1. bare α-Al2O3(0001), C atom (bonded to 3 H and C; 2.5 Å above the adsorbate-free surface's top heavy atom; one of 2 alike) of intact adsorbed AlEt3, coverage 0.73 per nm²: r2SCAN ΔSCF on r2SCAN+rVV10 geometries (remark: not checked against measurements; at best metastable, as a reacted form is lower) C 1s XPS chemical shift vs. C bonded to 3 H and one C in gaseous triethylaluminium -0.19 eV, initial-state part of the C 1s shift (relative to C bonded to 3 H and C in gaseous AlEt3) 0.97 eV, final-state (screening) part of the C 1s shift (relative to C bonded to 3 H and C in gaseous AlEt3) -1.16 eV
2. α-cristobalite SiO2(101) with 4.9 single silanols per nm², C atom (in C8H19N2OW; bonded to 3 H and C; one of 6 alike) of the adsorbed product of the step O-W(NtBu)2(NMe2)* + H2O → O-W(NtBu)2(OH)* + HNMe2 (earlier: W(NtBu)2(NMe2)2 binds at O-H and loses NMe2 as HNMe2), coverage 0.61 per nm²: r2SCAN ΔSCF on r2SCAN+rVV10 geometries (remark: not checked against measurements; the product may have lower forms) core-level C 1s binding-energy shift (relative to C bonded to 3 H and C in gaseous W(NtBu)2(NMe2)2) 0.07 eV, initial-state part of the C 1s shift (relative to C bonded to 3 H and C in gaseous W(NtBu)2(NMe2)2) 0.47 eV, final-state (screening) part of the C 1s shift (relative to C bonded to 3 H and C in gaseous W(NtBu)2(NMe2)2) -0.40 eV
3. bare Mo(110), C atom (bonded to 3 H and N; one of 3 alike) of intact adsorbed NMe3, coverage 0.89 per nm²: RPBE ΔSCF on r2SCAN+rVV10 geometries (remark: not checked against measurements) core-level C 1s binding-energy shift (relative to C bonded to 3 H and N in gaseous NMe3, after adding the adsorbate-free surface's work function) -1.01 eV
4. (2×2)-O/Ru(0001) (0.25 ML, hcp hollow), C atom (in C4F5; bonded to F and C, and to O of the surface) of reacted hexafluorobutadiene (split into F (on Ru) and C4F5 (on O and Ru)), surface concentration Γ = 0.99 nm⁻²: RPBE ΔSCF on r2SCAN+rVV10 geometries (remark: not checked against measurements; other products may be lower) C 1s XPS chemical shift vs. C bonded to 2 F and C in C₄F₆ vapor with the adsorbate-free substrate's work function added -3.18 eV